SrCaZr2O6 [P4/mmm] by HSE06@PBE => calculated minimum vertical band gap 5.595 eV
S2W [P2_1/c] by MACE-MPA-0 (machine-learned potential) => E_form -0.38 eV atom⁻¹ [observed: S2W (P63/mmc): formation enthalpy = -62 kcal/mol (298 K)]
B3 AlP by r2SCAN meta-GGA (remark: without LO-TO splitting) => highest optical phonon frequency at Γ 439 cm^-1 [observed: zone-centre TO phonon = 54.5 meV, or 440 cm⁻¹ (zincblende)]
LiNaNb2O6 [R3] by DFT (PBEsol) (remark: without LO-TO splitting) => highest optical phonon frequency at Γ 893 cm^-1
delta-MoN [P6_3mc], at 10 GPa by r2SCAN meta-GGA => near-Fermi-level density of states (DOS, window half-width ≈ 0.4 eV) 0.358 states/eV per atom
PdPtSi2 [Pmn2_1], +2% biaxial strain in the (010) plane by PET-OMAD-S (machine-learned potential) => energy difference ΔE with respect to the unstrained lattice 8.037 meV/atom, mean in-plane stress (negative in compression) 4.378 GPa
Ag3Pt [Pm-3m] by CHGNet 0.3.0 (machine-learned potential) (remark: without LO-TO splitting) => highest optical phonon frequency at Γ 161 cm^-1
Mg2PtZn [P4/mmm] by DFT (PBEsol) => D_calc 7.912 g/cm³, mean nearest-neighbour distance 2.737 Å, lattice parameter a 3.195 Å, c-axis length 6.356 Å, average distance from the Mg site to its 10 nearest neighbors 2.830 Å
InO3Sc [R-3], on the lattice of InGaO3 by DFT (PBEsol) => mean nearest-neighbour distance 2.013 Å, average distance from the Sc site to its 6 nearest neighbors 2.066 Å
CaCd2P2 [P-3m1] by PET-MAD-S 1.6 (machine-learned potential) => B_0 59 GPa
P-Cu2S4W, -3% biaxial strain in the (001) plane by PBE+D3(BJ) => cell volume per atom 20.1 Å³/atom
AlCo2Ta [P4/mmm] by SevenNet-l3i5 (machine-learned potential) (remark: doubtful: it relaxed to a cell whose proportions differ from the given one's by over 8%) => B_0 197 GPa
GeSi7 [P-43m] by DFT (PBEsol) => cell volume per atom 20.4 Å³/atom
HfSSe [P-3m1], at 2 GPa by rev-vdW-DF2 => cell volume per atom 22.2 Å³/atom
AlGaIn2N4 [I-4] by PBE0@PBE => calculated minimum vertical band gap 2.649 eV
Mo2Nb2S5Se3, isolated sheet by revPBE => workfunction 5.66 eV
Fe4PtNi3 [P4/mmm] by DFT (PBEsol) => calculated band-gap energy 0.00 eV
GeSi [Ama2], +1.6% uniaxial strain along [100] by Tersoff (force field) => energy difference ΔE with respect to the unstrained lattice 2.427 meV/atom, σ_uniaxial (tensile > 0) 2.296 GPa
BaPbZr2O6 [P4/mmm] by DFT (PBE) (remark: doubtful) => hole effective mass (harmonic mean over directions) 1.553 m₀
ClHLi2O [Pnma] by PBE+D3(BJ) (remark: doubtful) => hole effective mass (harmonic mean over directions) 4.114 m₀
Al2As4Ga3InP2 [P1], -2% uniaxial strain along [100] by DFT (PBEsol) => largest As–ligand distance in the first coordination shell 2.598 Å, average strain perpendicular to the loading direction 0.516 %
Bi4Ga3In [Cm] by DFT (PBE) => E_form 0.04 eV atom⁻¹
rhombohedral LaGaO3 [R-3c] by DFT (PBEsol) => D_calc 7.282 g/cm³, mean nearest-neighbour distance 2.060 Å, lattice parameter a 5.526 Å, c-axis length 13.28 Å, average distance from the Ga site to its 6 nearest neighbors 1.975 Å [observed: a = 5.543, c = 13.437 Å (trigonal); LaGaO3 (perovskite, Pnma): density = 7.208 g/cm³ (from unit-cell volume)]
MoN2Ti [C2/m], +1.6% biaxial strain in the (100) plane, other dimensions held by PET-MAD-S 1.6 (machine-learned potential) => energy difference ΔE with respect to the unstrained lattice 10.31 meV/atom, mean in-plane stress (negative in compression) 10.16 GPa